First-principles data

PET-MAD-S 1.6+D3(BJ) (machine-learned potential) gives MgZnO2 [P-4m2] (+2.4% biaxial strain in the (100) plane) a volume of 12.0 Å³ per atom.

MACE-MPA-0 (machine-learned potential) gives the zirconium tantalum nitride ZrTaN2 [No. 187] (remark: without LO-TO splitting) a highest zone-center phonon of 620 cm⁻¹.

r2SCAN predicts that the Ru-Pt-Ni compound Ru3PtNi8 [No. 12] (remark: doubtful: it includes the strain energy of another functional's geometry) has a formation energy of 0.19 eV per atom.

PBEsol gives the potassium niobium sulfide KNbS2 [No. 194] a theoretical smallest direct gap of 1.402 eV.